formula  symmetry  case  theory  energy of formation [eV]
Al₂Hf₆N  Fm3̄m, cubic  neutral interstitial H atom, 36-atom cell, from the pure elements  r²SCAN  -0.5